Calculated properties

Crystal; Symmetry; System; Functional; Remark; Result
chlorinated α-Al2O3(0001), with 5.1 terminal Cl and 5.1 bridging OH per nm²; -; reaction O-H* + WF6 → O-WF5* + HF (first ligand exchange), 1.37 nm² cell; r²SCAN+rVV10; "this method missed its lab check on barriers; a higher saddle may lie on the way; a lower path may exist; other bonds change too"; "forward barrier relative to an intermediate 3.07 eV; ETS relative to the separated reactants 2.43 eV; reverse barrier, transition-state energy minus that of an intermediate 2.50 eV; overall barrier height including desorption, max(Ej − Ei) over all states i and later states j 3.07 eV"
a-InGaO (In:Ga = 1:2); -; "In atom (neighbours O at 2.08, 2.12, 2.12, 2.17 and 2.33 Å; nearest metal In at 3.18 Å; 2.23 Å from the defect) at an O vacancy with one H 3.7 Å away (charge 0; as H on metal; the missing O was bonded to 3 Ga; the metals nearest to the vacant site are Ga at 1.7 Å, In at 2.2 Å, In at 2.3 Å, In at 3.0 Å and Ga at 3.4 Å)"; LAK on r²SCAN geometries; "a learned potential made the glass; this form is never the stable one in HSE06"; "l = 0 component of the spin population in the atom's PAW augmentation sphere 0.010 electrons; p spin population ρp inside the atom's PAW sphere 0.011 electrons; nd↑ − nd↓ in the atom's PAW sphere 0.009 electrons"
rutile TiO₂; -; point defect Tc_Ti, charge +2, spin 1/2, about C2 symmetry, nucleus: O with 3 Ti at 1.93 to 1.97 Å, 5.45 Å from the atom with the most spin, mean of 4 alike; r²SCAN on HSE06 geometries; in a test radical the isotropic part was over 25% off the all-electron value; "isotropic ¹⁷O hyperfine constant A_iso -2.00 MHz; ¹⁷O anisotropic HFCC A_aniso (A∥ = A_iso + 2A_aniso) -0.08 MHz"
gas-phase ion-pair formation e⁻ + NbCl4(SMe) → NbCl4⁻ + SMe⁺ (rearranged) + e⁻; -; -; PBE0-D3(BJ)//ωB97X-D3(BJ); not checked against measurements; 0 K thermochemical threshold energy 7.52 eV
NbOI₂-type monolayer NbOI₂; -; non-polar counterpart constrained to the polar unit cell, with +1% strain applied biaxially; DFT-r2SCAN; not checked against measurements; total energy minus that of the polar form 106.06 meV per 8-atom cell
La,W-codoped polar orthorhombic ZrO₂ (Pca2₁) with 12.5% La and 6.25% W on the cation sites; -; no applied stress, random alloy modelled by one Zr₂₆La₄W₂O₆₄ SQS, single-domain, axis convention: 1 the longest axis, 3 parallel to P on the fluorite-referenced branch; DFT-r2SCAN; not checked against measurements; "d33 piezoelectric coefficient -4.5 pm/V; d31 piezoelectric coefficient -11.2 pm/V; d32 piezoelectric coefficient 0.7 pm/V; d15 piezoelectric coefficient -6.7 pm/V; d24 piezoelectric coefficient 7.0 pm/V; effective d33,f of a film clamped by its substrate, along c -6.63 pm/V"
diamond-cubic Ge; #227; P_Ge–Bi_Ge complex, C_3v configuration in the 0 charge state, lattice constants fixed at measured values; DFT-HSE06; -; average distance between the defect P and its 3 neighbouring Ge atoms in a supercell of 64 lattice sites sampled at a single k-point 2.362 Å
cubic ScAl; #221; freestanding NW (wire axis ∥ [100], D = 1.32 nm), wire stoichiometry Al₁₂Sc₁₂, 24 atoms in the 1D unit cell; RPBE on rescaled r²SCAN geometries; -; density of states at the Fermi level 0.816 states/(eV atom)
Rh(acac)3* → Rh(CH₃C(O)CHC(CH₂)O)(acac)2* + H* on O-modified Rh(211) (O coverage 5.6 nm⁻²); -; 1.78 nm² cell, acac: acetylacetonate; r²SCAN+rVV10//rev-vdW-DF2; "the same calculation in rev-vdW-DF2 missed its lab check on clean surfaces' barriers; any barrier to entering the layer is left out; the slab's lower magnetic state isn't used"; apparent activation barrier, referenced to the gas-phase reactant -1.48 eV
amorphous HfO2 on amorphous Al2O3; -; "O atom (bonded to 3 Al at 1.78 to 1.93 Å; 4.3 Å from the defect's centre; 5.1 Å into the amorphous Al2O3 from the other interface) at an O vacancy (charge +2; 4.2 Å into the amorphous Al2O3 from the interface) in a stack"; r²SCAN ΔSCF on HSE06 geometries; "atoms' shifts narrowly missed their lab check; one small model of the interface; includes a wider rearrangement of the stack"; O 1s core-level shift relative to the same atom in the defect-free structure 1.80 eV
interstitial Cl inside the layer in free-standing monolayer ZrNCl (β); -; -; rev-vdW-DF2; "the same atoms are lower as another defect; not checked against measurements"; uncharged-defect formation energy (μ from Cl₂ gas) 4.22 eV
cubic CoAl; #221; under equibiaxial tensile strain in the (110) plane, relaxed along the normal; DFT-PBEsol; -; "average in-plane true stress at 0.8% biaxial strain 3.19 GPa; average in-plane true stress at 2% biaxial strain 7.41 GPa; average in-plane true stress at 4% biaxial strain 13.2 GPa; average in-plane true stress at 6% biaxial strain 17.6 GPa; average in-plane true stress at 8% biaxial strain 20.9 GPa; average in-plane true stress at 10% biaxial strain 23.1 GPa"
clean wurtzite ZnO(101̄0); -; "surface O atom (bonded to 3 Zn, and to Si of the adsorbate; 0.2 Å above the adsorbate-free surface's top heavy atom) beside the adsorbed product of the step SiH2(NEt2)2 → SiH2(NEt2)* + NEt2*, adsorbed at a surface density of 0.75 × 10¹⁴ per cm²"; r²SCAN on r²SCAN+rVV10 geometries; the product may have lower forms; "initial-state Bader charge of O (no core hole) -1.49 e; net Bader charge of the core-ionized oxygen atom, core-hole charge included -0.91 e"
HfO₂ (polar orthorhombic, No. 29) doped with Gd on 12.5% of cation sites and F on 6.25% of anion sites; -; fully relaxed at zero stress, one Hf₂₈Gd₄O₆₀F₄ special quasirandom structure, uniform switching path that exchanges the polar and spacer layers; r²SCAN+rVV10; "another path to the same state is lower; 4f levels left out"; "transition-state cell volume normalized per cation site 36.19 Å3; computed bandgap energy (at the transition state) 5.29 eV"
wurtzite AlN; #186; Si_Al–C_N complex, charge +1, spin 1/2, about Cs symmetry, nucleus: N with 4 Al at 1.88 to 1.91 Å, 3.02 Å from the atom with the most spin, mean of 2 alike; r²SCAN on HSE06 geometries; in a test radical the isotropic part was over 25% off the all-electron value; "a_iso(¹⁴N) 5.90 MHz; axial part b of the ¹⁴N hyperfine interaction (A∥ = a_iso + 2b) 3.01 MHz"
wurtzite GaN; -; F_N–Cd_Ga complex, charge 0, spin 1/2, about C1 symmetry, nucleus: N with 4 Ga at 1.95 to 1.96 Å, 1.96 Å from the atom with the most spin; DFT-HSE06; this charge is never the stable one; "a_iso(¹⁴N) 12.0 MHz; axial part b of the ¹⁴N hyperfine interaction (A∥ = a_iso + 2b) 1.44 MHz; CQ(¹⁴N) 0.17 MHz; EFG asymmetry (Vxx − Vyy)/Vzz 0.83; spin density integrated over the atom's Voronoi cell 0.030 electrons; local s-channel spin population (PAW-sphere projection) 0.004 electrons"
amorphous In-Ga-Zn oxide (In:Ga:Zn = 2:3:1); -; "O atom (bonded to 2 In and 1 Zn; 2.43 Å from the defect) at an O vacancy holding two H (charge +2; as one H on metal and a hydroxyl; the missing O was bonded to 2 In and 1 Ga; nearest metals Ga at 1.8 Å, In at 2.1 Å, In at 2.5 Å, Ga at 2.9 Å and Zn at 3.1 Å)"; HSE06 on r²SCAN geometries; "such values missed their lab check; a learned potential made the glass"; oxygen-17 quadrupolar coupling C_Q 5.76 MHz
a-GaZnO (Ga:Zn = 2:1); -; "Ga atom (neighbours O at 1.82, 1.84 and 1.88 Å; H at 1.58 Å; nearest metal Zn at 2.90 Å; 1.58 Å from the defect) at an O vacancy with one H 4.1 Å away (charge -1; as H on metal; the missing O was bonded to 2 Ga and 1 Zn; the metals nearest to the vacant site are Zn at 1.3 Å, Ga at 1.4 Å, Ga at 2.5 Å, Ga at 3.3 Å and Ga at 3.7 Å)"; DFT-r2SCAN; "such values missed their lab check; a learned potential made the glass; metals trap two of the electrons; includes a lasting rearrangement of the glass"; "⁷¹Ga quadrupolar coupling constant C_Q 10.5 MHz; electric-field-gradient (EFG) asymmetry η 0.72"
a-GaZnO (Ga:Zn = 1:1); -; "O atom (neighbours Ga at 1.79 Å (which has 4 O), Ga at 1.84 Å (4 O), Zn at 2.00 Å (5 O); 3.18 Å from the defect) at an O vacancy holding one H (charge +1; as H on metal; the missing O was bonded to 2 Ga and 1 Zn; nearest metals Ga at 1.8 Å, Zn at 2.1 Å, Ga at 2.8 Å, Zn at 2.9 Å and Ga at 3.2 Å)"; LAK on r²SCAN geometries; "such values missed their lab check; a learned potential made the glass"; "oxygen-17 quadrupolar coupling C_Q 5.01 MHz; electric-field-gradient (EFG) asymmetry η 0.63"
otherwise clean Ge(111)2×2 with adatoms; -; reaction F* + H* → HF(g) (recombinative desorption) at an adatom and the nearest rest atom (Ge-F and Sn-H), 1.66 nm² supercell; r²SCAN+rVV10; -; "ΔE_ZPE of activation -0.08 eV; ZPE contribution to the reaction energy, taken to the separated products 0.01 eV"
HfSiO4; I41/amd; La on Hf's site next to a vacancy of O, charge +2, spin 1/2, about C1 symmetry, nucleus: Si with 4 O at 1.61 to 1.65 Å, 2.88 Å from the atom with the most spin; DD-PBE0 on HSE06 geometries; the defect's images may have set the spin's place; spin density integrated over the atom's Voronoi cell -0.004 electrons
diamond cubic Si; -; Se_Si–Ga_Si complex, spin-polarized, total moment 0 μB at charge state +1 and 1 μB at charge state 0; DD-r²SCAN; -; "(+/0) CTL above the VBM 0.89 eV; (+/0) CTL below the CBM 0.25 eV"
cubic Mo₃Si; #223; point defect Cr_Mo, chemical-potential range limited by precipitation of the pure elements or by vacancies forming spontaneously, without other compounds as competing phases; RPBE on r²SCAN geometries; not checked against measurements; "Cr impurity formation energy in the Mo-rich limit, referenced to bulk Cr 0.24 eV; Cr impurity formation energy in the Si-rich limit, referenced to bulk Cr -0.17 eV"
β-Si₃N₄(0001) with 6.0 NH₂/nm² and 6.0 NH/nm²; -; "band of the twist of NH2 bonded to two Si (mixed with the Mo-N stretch of N bonded to Mo and Si; Si-N stretch of N bonded to Mo and Si; one mode per cell) at the reacting site after the step N-MoF5* + N2H4 → N-MoF4(NHNH2)* + HF (earlier: MoF6 binds at N-H and loses F as HF; one surface proton had also moved), 1.5 nm² surface cell"; DFT-PBEsol; "such values missed their lab check in r2SCAN+rVV10; the product may have lower forms"; harmonic normal-mode frequency 1117 cm^-1